Formula & Case & Functional & Average distance between the defect B atom and 3 neighboring O atoms [Å] & Total spin moment m_spin [Bohr magnetons] \\
\hline
periclase (magnesium oxide) & B_Mg center, +1 charge state, C_3v configuration & DFT-r2SCAN & 1.408 & 0 \\